Simulation summary

Br4 Fe1 Mn1 (space group R-3m), neutral interstitial H atom, cell size N_atoms = 24; DFT-r2SCAN (remark: doubtful: the cell, or its vacuum, may be too small for this result); density of states within about 0.4 eV of the Fermi energy 0.104 states/eV per atom
Au3 Cr1 (space group I4/mmm); DFT-PBEsol; density of states within about 0.4 eV of the Fermi energy 0.342 states/eV per atom; largest local magnetic moment (spin contribution) 3.607 μB
AlB2-type VB2 (space group P6/mmm), neutral interstitial N atom, cell size N_atoms = 24; rSCAN; density of states within about 0.4 eV of the Fermi energy 0.378 states/eV per atom
Nb5 Te4 (space group I4/m), Ga replacing Nb (12-fold site), substituted fraction x = 1/25; r2SCAN+D3(BJ)-ATM; density of states within about 0.4 eV of the Fermi energy 0.434 states/eV per atom
N5 V2 W3 (space group Cm), neutral vanadium vacancy defect (site 1 of 2), cell size N_atoms = 30; DFT-r2SCAN; density of states within about 0.4 eV of the Fermi energy 0.340 states/eV per atom
Fe10GaAl5 (space group C2), neutral Al vacancy (next to 8 Fe and 2 Ga), 32-atom cell; DFT-HSE06; density of states within about 0.4 eV of the Fermi energy 0.355 states/eV per atom; DOS spin polarization near EF -35.87 %; total spin moment ms of the cell 51.67 μB; largest local magnetic moment (spin contribution) 2.955 μB
FeSi2 (space group P4/mmm), Pt substituting for Si, 12.5% Pt; DFT-r2SCAN (remark: doubtful: the average over energy may be far from the value at the Fermi level itself, and can even change the other way); density of states within about 0.4 eV of the Fermi energy 0.420 states/eV per atom
Ge4 Si1 Sn1 (space group Pm), Sb replacing Sn (next to 3 Ge and 1 Si), substituted fraction x = 1/4; DFT-r2SCAN; density of states within about 0.4 eV of the Fermi energy 0.186 states/eV per atom